{"formula": "Gd2S3-type Sc2O3", "sg": "Pnma", "case": "(100)-oriented surface, 5.6 Å film", "xc": "r2SCAN meta-GGA", "conduction band minimum below the vacuum level [eV]": 3.05}
{"formula": "Ga8 Mg2 Ni1", "sg": "Cmmm", "case": "Cd_Ga center (site 2 of 3), 1 in 24", "xc": "r2SCAN meta-GGA", "density of states within about 0.4 eV of the Fermi energy [states/eV per atom]": 0.332}
{"formula": "Co2 Sc2 Si1", "sg": "C2/c", "case": "(100)-oriented surface, 12.7 Å film", "xc": "HSE06 hybrid DFT", "density of states within about 0.2 eV of the Fermi energy [states/eV per atom]": 0.613}
{"formula": "Ge1 Sc2 Te4", "sg": "R3m", "xc": "revTPSS", "density of states within about 0.4 eV of the Fermi energy [states/eV per atom]": 0.219}